FeB-type HfSi (Pnma), (100) surface, 10.2 Å film by GGA-PBEsol -> surface energy 2.7 J m⁻²
PdAuSn8 (C222), (010) surface, 11.5 Å film by r²SCAN (remark: doubtful: it includes the strain energy of another functional's geometry) -> surface energy 0.4 J m⁻²